Calculated properties

When the (110) surface of Fe5B2 [C2/c] is calculated with r²SCAN, the work function φ is 4.1 eV.